Simulation summary

* C$_{12}$H$_{16}$Cl$_{3}$N$_{8}$Ru [No. 15]: r2SCAN+rVV10 nearest neighbours (N–H) 1.02 Å, nearest neighbours (C–H) 1.08 Å, nearest neighbours (C–N) 1.33 Å, nearest neighbours (Ru–N) 2.06 Å, nearest neighbours (H–Cl) 2.16 Å, nearest neighbours (Ru–Cl) 2.34 Å
* Rb2CaBe2S4 [C2/m]: r2SCAN nearest neighbours (Be–S) 2.05 Å, nearest neighbours (Ca–S) 2.75 Å, nearest neighbours (Rb–S) 3.28 Å